crystal & symmetry & method & average Bader volume of Np [Å^3] & average Bader volume of S [Å^3] \\
\hline
Np$_{3}$S$_{5}$ & Pnma & DFT (r2SCAN) & 19.7 & 24.1 \\